DFT results

r2SCAN gives an O vacancy near the interface between monoclinic ZrO2(001) and amorphous SiO2, ZrO2 on top (3.5 Å from interface 2 in a-SiO2, coordinated by 2 Si) (remark: one site in one model; a metastable level in HSE06; the same calculation in HSE06 missed its lab check) a trap energy above the monoclinic ZrO2 valence band, +1/0 transition of 0.55 eV.